Calculated properties

R-3m RbSmS2(0001) on Cmc21 ZrGeTe4(010) by r2SCAN+rVV10 → ideal work of separation 0.22 J/m², minimum atom–atom distance between film and substrate 3.63 Å, interfacial dipole -2.12 eV